Simulation summary

* BaAg2Si2 (I4/mmm), on the lattice of BaAg2Ge2: GGA-PBEsol avg. NN distance rNN 2.742 Å, average distance from the Si site to its 5 nearest neighbors 2.643 Å
* orthorhombic CuGeO3 (Pmma), -1% uniaxial strain along [010]: PBEsol+D3(BJ) (remark: not the ground state) magnetic moment per atom 0.2 μB/atom